Simulation summary

According to HISS, Si on Ga's site with added H near the interface of Al2O3 on GaN(0001) (6.1 Å into the GaN from interface 1, the Ga face, (0001), of GaN against Al2O3) (remark: one site in one model; a metastable level in HSE06; the passivant doesn't stay bonded at the defect; the same calculation in HSE06 missed its lab check) has an E_t − E_v (+2/+1), GaN of 3.87 eV and an E_t − E_v (+1/0), GaN of 1.85 eV.
At the B3LYP-D4/C-PCM with no outer waters level, the aqueous species WO₂(C₂HO₄)(C₂O₄)(H₂O)⁻ (distorted octahedral, singlet, ligand bound by 3 carboxyl O, protonated at carboxyl O; ligand, in any protonation state: oxalate) shows an O–H bond length for the most positively charged H of 0.980 Å, a ZPE correction of 252.9 kJ mol⁻¹ and a W coordination number of 6.
At the r2SCAN+rVV10 level, the reaction AlCl3 → AlCl2* + Cl* (dissociative adsorption) on bare Cu(111) facet (0.88 nm² cell) shows a zero-point vibrational energy (ZPVE) correction to the adsorption energy of the reactant before it reacts of 0.00 eV and a zero-point vibrational contribution to the energy of reaction, with the separated reactants as the zero of energy and the product as the final state of -0.01 eV.
According to r2SCAN+rVV10, a loss peak (mostly the O-H stretch of hydrogen-bonded OH bonded to Hf and Si) in the infrared difference spectrum (after less before, reacting groups only, field normal to the surface, 20 cm-1 line width) of the step O-HfI3* + NH3 → O-HfI2(NH2)* + HI (earlier: HfI4 binds at O-H and loses I as HI) on α-cristobalite SiO2(101) with 4.9 single silanols per nm² (1.6 nm² cell) (remark: not checked against measurements; the product may have lower forms) has an IR int. loss (normalized per cell, height-matched single line) of 2.0 km/mol.